formula	system	method	remark	result
clean molybdenum (110) surface	reaction Ru(EtCp)2 → C14H17Ru* + H* (by C-H scission; Ru(EtCp)2 = bis(ethylcyclopentadienyl)ruthenium) at a full inhibitor layer of acetic acid (bound by AcOH → C2H3O* + O* + ½ H2; 3.9 per nm²), less one molecule per cell,, 1.54 nm² cell, gas at 10 Pa	transition-state theory on rev-vdW-DF2//r²SCAN+rVV10	not checked against measurements; assumes that the H is carried off; with estimated vibrations	lg(r_net / s⁻¹) per site, competing pathways excluded, T = 150 °C 1.4; lg(r_net / s⁻¹) per site, competing pathways excluded, T = 250 °C 0.8; lg(r_net / s⁻¹) per site, competing pathways excluded, T = 350 °C 0.5
methylated a-SiO2 slab modeling SiOCH, bearing 2.8 Si-CH3 groups and 1.4 OH groups per nm²	reaction [C5H8O2]H* + RuO4 → [C5H8O2]ORuO2(OH)* at a full inhibitor layer of pivalic acid (bound by tBuCOOH + OH* → C5H9O2* + H2O; 0.7 per nm²), 1.45 nm² cell, gas at 10 Pa	transition-state theory on optB88-vdW//r²SCAN+rVV10	not checked against measurements; one patch of a glass that a learned potential made; the slab may have a lower form; with estimated vibrations	lg(r_net / s⁻¹) per site, competing pathways excluded, T = 150 °C -6.2; lg(r_net / s⁻¹) per site, competing pathways excluded, T = 250 °C -5.0; lg(r_net / s⁻¹) per site, competing pathways excluded, T = 350 °C -4.6
clean tungsten (110) surface	reaction Hf(NMe2)4 → C8H23HfN4* + H* (by C-H scission; Hf(NMe2)4 = tetrakis(dimethylamido)hafnium) at a full inhibitor layer of butanoic acid (bound by nPrCOOH → C4H7O* + O* + ½ H2; 4.0 per nm²), less one molecule per cell,, 1.48 nm² cell, gas at 10 Pa	transition-state theory on r²SCAN+rVV10	not checked against measurements; assumes that the H is carried off; with estimated vibrations	lg(r_net / s⁻¹) per site, competing pathways excluded, T = 150 °C 3.9; lg(r_net / s⁻¹) per site, competing pathways excluded, T = 250 °C 2.1; lg(r_net / s⁻¹) per site, competing pathways excluded, T = 350 °C 0.7
amorphous Al2O3 with 7.2 OH per nm²	reaction Mo(CO)6 → Mo(CO)5* + CO at a full inhibitor layer of acetylacetone (enol) (bound by Hacac + OH* → C5H7O2* + H2O; 3.6 per nm²), 1.11 nm² cell, gas at 10 Pa	transition-state theory on ωB97M-V//r²SCAN+rVV10	not checked against measurements; a surface atom is drawn up, over an unknown barrier; an unconfirmed saddle; one patch of a glass that a learned potential made; the slab has a lower form; with estimated vibrations	lg(r_net / s⁻¹) per site, competing pathways excluded, T = 150 °C -17.1; lg(r_net / s⁻¹) per site, competing pathways excluded, T = 250 °C -13.7; lg(r_net / s⁻¹) per site, competing pathways excluded, T = 350 °C -11.4
amorphous Si3N4 with 4.3 NH2 and 4.3 NH per nm²	reaction N-H* + WCl5 → N-WCl4* + HCl at a full inhibitor layer of acetylacetone (enol) (bound by Hacac + NH2* → C5H7O2* + NH3; 3.4 per nm²), 1.16 nm² cell, gas at 10 Pa	transition-state theory on rev-vdW-DF2//r²SCAN+rVV10	not checked against measurements; a structure isn't fully relaxed; from a constrained structure, not a true saddle; its edge-sharing tetrahedra may be unusually reactive; one patch of a glass that a learned potential made; other bonds change too; the final products' energy is unknown; the slab has a lower form; with estimated vibrations	lg(r_net / s⁻¹) per site, competing pathways excluded, T = 250 °C -30.1; lg(r_net / s⁻¹) per site, competing pathways excluded, T = 400 °C -23.6; lg(r_net / s⁻¹) per site, competing pathways excluded, T = 550 °C -19.6
clean ruthenium (0001) surface	reaction Ru(tmm)(CO)3 → C7H5O3Ru* + H* (by C-H scission; Ru(tmm)(CO)3 = tricarbonyl(trimethylenemethane)ruthenium) at a full inhibitor layer of 1-hexyne (bound by BuCCH → C6H9* + ½ H2; 6.3 per nm²), 1.57 nm² cell, gas at 10 Pa	transition-state theory on rev-vdW-DF2//r²SCAN+rVV10	not checked against measurements; a structure isn't fully relaxed; from a constrained structure, not a true saddle; the final products' energy is unknown; with estimated vibrations	lg(r_net / s⁻¹) per site, competing pathways excluded, T = 150 °C -95.0; lg(r_net / s⁻¹) per site, competing pathways excluded, T = 250 °C -77.1; lg(r_net / s⁻¹) per site, competing pathways excluded, T = 350 °C -64.9
AlN(0001) surface terminated by NH2 on three quarters of the top Al and by NH3 on the remaining quarter	reaction NH2* + butanal → N=C4H8* + H2O, 1.00 nm² cell, gas at 10 Pa	transition-state theory on rev-vdW-DF2//r²SCAN+rVV10	this method missed its lab check on sticking probabilities; a higher saddle may lie on the way; a lower path may exist; a lower, reacted state exists; other bonds change too; the polar slab has an unscreened field; with estimated vibrations	lg(r_net / s⁻¹) per site, competing pathways excluded, T = 150 °C -20.5; lg(r_net / s⁻¹) per site, competing pathways excluded, T = 250 °C -16.9; lg(r_net / s⁻¹) per site, competing pathways excluded, T = 350 °C -14.4; lg(r_net / s⁻¹) per site, competing pathways excluded, T = 450 °C -12.6
a-InGaZnO4 with a surface OH coverage of 6.9 per nm²	reaction HfCl4 → HfCl3* + Cl* at a full inhibitor layer of aniline (bound by aniline + OH* → C6H6N* + H2O; 4.3 per nm²), 1.16 nm² cell, gas at 10 Pa	transition-state theory on optB88-vdW//r²SCAN+rVV10	not checked against measurements; an unconfirmed saddle; one patch of a glass that a learned potential made; the product can fall back, so it assumes a further step that takes 1 s; the slab has a lower form; with estimated vibrations	lg(r_net / s⁻¹) per site, competing pathways excluded, T = 150 °C -17.2; lg(r_net / s⁻¹) per site, competing pathways excluded, T = 250 °C -16.6; lg(r_net / s⁻¹) per site, competing pathways excluded, T = 350 °C -16.2